{"compound": "amorphous form of InGaZnO₄", "system": "Ga atom (with a share of the trapped electrons; neighbours O at 1.85, 1.88 and 1.90 Å; nearest metal In at 2.62 Å; 1.63 Å from the defect) at an O vacancy (charge 0; the missing O was bonded to 1 In, 1 Ga and 1 Zn; nearest metals In at 1.6 Å, Ga at 1.6 Å, Zn at 2.7 Å, Zn at 3.1 Å and Ga at 3.4 Å)", "method": "HSE06 ΔSCF on r²SCAN geometries", "remark": "not checked against measurements; a learned potential made the glass", "Ga 2p binding energy relative to the average for gallium in the defect-free film [eV]": -0.73}